Computed values

compound & space group & system & theory & remark & result \\
\hline
monoclinic HfO$_{2}$ & P2$_{1}$/c, #14 & substitutional boron on the hafnium site, charge -1, atom: O with 1 B at 1.36 Å and 2 Hf at 2.15 to 2.23 Å, 1.4 Å from the defect & r²SCAN & - & O Bader charge q (ground state) -1.50 e; Δq$_{Bader}$(O) relative to the pristine bulk -0.21 e \\
(101)-oriented α-cristobalite SiO$_{2}$ with a single-silanol surface concentration of 4.9 × 10¹⁴ cm⁻² & - & O atom (in Cl2HHfO2; bonded to O and Hf; accepting an H bond from O) of the adsorbed product of the step O-HfCl3* + H2O2 → O-HfCl2(OOH)* + HCl (earlier: HfCl4 binds at O-H and loses Cl as HCl), areal coverage of 0.61 per square nanometer & r2SCAN on r2SCAN+rVV10 geometries & the product may have lower forms & ground-state QTAIM charge of O -0.57 e \\
bare CoSi2(111), ending in a Si-Co-Si trilayer & - & O atom (bonded to H and C, and to Si of the surface) of intact adsorbed MeOH, coverage 0.91 per nm² & r2SCAN on r2SCAN+rVV10 geometries & - & ground-state QTAIM charge of O -1.33 e; Bader charge on O in the core-hole state, including the charge of the hole -0.91 e; screening electrons gained by the adsorbate with the core hole (Bader count, which overstates charge transfer) 0.45 \\
hydroxylated (-111) face of monoclinic-phase ZrO$_{2}$ bearing 4.5 bridging OH groups per square nanometer & - & O atom (in C7H12NOZr; bonded to H and Zr, and to Zr of the surface) of the adsorbed product of the step O-Zr(C5H5)(NMe2)2* + H2O → O-Zr(C5H5)(NMe2)(OH)* + HNMe2 (earlier: ZrCp(NMe2)3 binds at O-H and loses NMe2 as HNMe2), areal coverage of 0.75 per square nanometer & r2SCAN on r2SCAN+rVV10 geometries & the product may have lower forms & ground-state QTAIM charge of O -1.32 e; Bader charge on O in the core-hole state, including the charge of the hole -0.83 e; screening electrons gained by the adsorbate with the core hole (Bader count, which overstates charge transfer) 0.22 \\
Si(110) surface with each outermost Si atom capped by one H atom & - & O atom (in C2H5O2; bonded to H and C) of reacted acetic acid (turned into C2H5O2 (with H from the slab, on Si)), areal coverage of 0.80 per square nanometer & r2SCAN on r2SCAN+rVV10 geometries & other products may be lower & ground-state QTAIM charge of O -1.20 e; Bader charge on O in the core-hole state, including the charge of the hole -0.73 e; screening electrons gained by the adsorbate with the core hole (Bader count, which overstates charge transfer) 0.14 \\
adsorbate-free Ir (111) facet & - & O atom (in O3Ru; bonded to Ru) of reacted RuO4 (split into O3Ru (on Ir) and O (on Ir)), areal coverage of 0.98 per square nanometer & r2SCAN on r2SCAN+rVV10 geometries & other products may be lower & ground-state QTAIM charge of O -0.59 e; Bader charge on O in the core-hole state, including the charge of the hole -0.49 e; screening electrons gained by the adsorbate with the core hole (Bader count, which overstates charge transfer) 0.95 \\
alpha-Al2O3 & R-3c & C on Al's site next to Ge on Al's site, charge +2 & r²SCAN & - & mean Bader charge on 2 O atoms at 4.3 Å from the defect centre -1.68 e \\
wurtzite ZnO & P63mc & Li on Zn's site next to Si on Zn's site, charge +1, atom: O with 1 Si at 1.64 Å, 2 Zn at 2.06 Å and 1 Li at 2.22 Å, 1.6 Å from the defect & r²SCAN & - & O Bader charge q (ground state) -1.51 e; Δq$_{Bader}$(O) relative to the pristine bulk -0.24 e \\
beta-Ga$_{2}$O$_{3}$ & C2/m, #12 & pair made of substitutional sulfur on the oxygen site and a vacant oxygen site, charge 0, on the O site with 3 Ga at 1.84 to 1.94 Å, atom: O with 3 Ga at 1.84 to 1.96 Å, 2.8 Å from the defect & r²SCAN & - & O Bader charge q (ground state) -1.29 e; Δq$_{Bader}$(O) relative to the pristine bulk 0.01 e \\
clean amorphous InGaZnO$_{4}$ surface & - & O atom (in C5HF6O2; bonded to C, and to In of the surface) of reacted hexafluoroacetylacetone (enol) (split into C5HF6O2 (on In and Zn) and H (on O)), areal coverage of 0.86 per square nanometer & r2SCAN on r2SCAN+rVV10 geometries & one small patch, and a learned potential made the glass; other products may be lower & ground-state QTAIM charge of O -1.21 e; Bader charge on O in the core-hole state, including the charge of the hole -0.73 e; screening electrons gained by the adsorbate with the core hole (Bader count, which overstates charge transfer) 0.21 \\
adsorbate-free Cu (111) facet & - & O atom (bonded to C, and to Cu of the surface) of intact adsorbed MeCHO, areal coverage of 1.14 per square nanometer & r2SCAN on r2SCAN+rVV10 geometries & - & ground-state QTAIM charge of O -1.16 e; Bader charge on O in the core-hole state, including the charge of the hole -0.77 e; screening electrons gained by the adsorbate with the core hole (Bader count, which overstates charge transfer) 0.86 \\
rutile GeO$_{2}$ & - & vacant germanium site, charge state -4 & r²SCAN & - & O Bader charge averaged over 4 atoms of the type with the lower signed value among 2 types 2.0 Å from the defect center -1.27 e; 2-atom average QTAIM charge for the higher-valued of 2 kinds of O site 2.0 Å from the defect centre -1.20 e; mean Bader charge on 2 Ge atoms at 2.7 Å from the defect centre 2.58 e; mean Bader charge on 8 Ge atoms at 3.4 Å from the defect centre 2.56 e \\
bare Mo(110) & - & O atom (bonded to 3 Mo of the surface; one of 2 alike) of reacted RuO4 (split into ORu (on Mo) and 3 × O (on Mo)), coverage 0.89 per nm² & r2SCAN on r2SCAN+rVV10 geometries & other products may be lower & ground-state QTAIM charge of O -1.09 e; Bader charge on O in the core-hole state, including the charge of the hole -0.76 e; screening electrons gained by the adsorbate with the core hole (Bader count, which overstates charge transfer) 0.70; spread of the O 1s initial-state shifts across like atoms (highest minus lowest) 0.07 eV \\
clean TiN(100) slab & - & O atom (bonded to H and C; donating an H bond to N) of intact adsorbed acetic acid, areal coverage of 0.86 per square nanometer & r2SCAN on r2SCAN+rVV10 geometries & the hole is probably overscreened in this small cell & Bader charge on O in the core-hole state, including the charge of the hole -0.77 e; screening electrons gained by the adsorbate with the core hole (Bader count, which overstates charge transfer) 0.70 \\
adsorbate-free Al (111) facet & - & O atom (bonded to H and C, and to Al of the surface) of intact adsorbed EtOH, areal coverage of 0.91 per square nanometer & r2SCAN on r2SCAN+rVV10 geometries & - & ground-state QTAIM charge of O -1.33 e; Bader charge on O in the core-hole state, including the charge of the hole -1.28 e; screening electrons gained by the adsorbate with the core hole (Bader count, which overstates charge transfer) 0.52 \\
bixbyite In2O3 & Ia-3 & Hg on In's site, charge +1, on the In site with 6 O at 2.13 to 2.23 Å & r²SCAN & - & mean Bader charge on 2 O atoms at 2.0 Å from the defect centre -1.05 e; mean Bader charge on 2 O atoms at 2.1 Å from the defect centre -1.08 e; mean Bader charge on 2 O atoms at 2.5 Å from the defect centre -1.25 e; mean Bader charge on 2 In atoms at 3.4 Å from the defect centre 1.93 e; mean Bader charge on 4 In atoms at 3.5 Å from the defect centre 1.94 e; mean Bader charge on 3 In atoms at 3.8 Å from the defect centre 1.94 e \\
0.25 ML O(hcp)/Ru(0001)-(2×2) & - & surface O atom (bonded to 3 Ru, and to Ru of the adsorbate; 0.1 Å above the adsorbate-free surface's top heavy atom) beside the adsorbed product of the step Ru(EtCp)2 → Ru(EtCp)* + EtCp*, areal coverage of 0.99 per square nanometer & r2SCAN on r2SCAN+rVV10 geometries & the product may have lower forms & ground-state QTAIM charge of O -0.92 e; Bader charge on O in the core-hole state, including the charge of the hole -0.69 e \\
a-Si$_{3}$N$_{4}$ with 4.3 NH$_{2}$/nm² and 4.3 NH/nm² & - & O atom (in C7H6O; bonded to C, and to Si of the surface) of reacted benzaldehyde (inserted into a surface Si-N bond), areal coverage of 0.86 per square nanometer & r2SCAN on r2SCAN+rVV10 geometries & one small patch, and a learned potential made the glass; the surface is metastable, as it has a lower form; other products may be lower & ground-state QTAIM charge of O -1.39 e; Bader charge on O in the core-hole state, including the charge of the hole -0.80 e; screening electrons gained by the adsorbate with the core hole (Bader count, which overstates charge transfer) 0.29 \\